compound & space group & system & functional & remark & Einstein frequency along the stiffest axis (all other atoms fixed) [cm⁻¹] & second-highest vibrational wavenumber from the single-atom partial Hessian (all other atoms frozen) [cm⁻¹] & Einstein wavenumber along the softest principal axis (all other atoms fixed) [cm⁻¹] \\
\hline
alpha-quartz silicon dioxide & - & carbon-germanium pair (C$_\text{O}$–Ge$_\text{Si}$), charge 0, C1 symmetry, atom: the defect's C, with 1 Si and 1 Ge as neighbours & r2SCAN meta-GGA & - & 967 & 454 & 284 \\
4H-silicon carbide & - & boron-fluorine pair (B$_\text{Si}$–F$_\text{i}$), 4H polytype, charge 0, Cs symmetry, atom: the defect's F, with 1 C and 1 B as neighbours & r2SCAN meta-GGA & the structure may be metastable in r2SCAN & 703 & 320 & 181 \\
c-silicon & - & carbon-vacancy pair (C$_\text{Si}$–V$_\text{Si}$), charge +1, C3v symmetry, atom: the defect's C, with 3 Si as neighbours & r2SCAN meta-GGA & - & 655 & 655 & 360 \\
HfO2 & Pca21 & Si on Hf's site next to Si on Hf's site, charge 0, C1 symmetry, atom: the defect's Si with the longer distance to its nearest O, with 5 O as neighbours & r2SCAN meta-GGA & - & 515 & 472 & 423 \\